Calculated properties

| formula | space group | system | theory | theoretical minimum direct energy gap [eV] |
|---|---|---|---|---|
| calcium mercury oxide (CaHgO$_{2}$) | P6$_{3}$/mmc, hexagonal | (11$\bar{2}$0) surface, 8.9 Å thin film | LDA | 1.980 |
| barium strontium indium arsenide (Ba$_{2}$SrIn$_{2}$As$_{4}$) | C2/m, monoclinic | (010) surface, 8.7 Å thin film | HSE06 | 0.299 |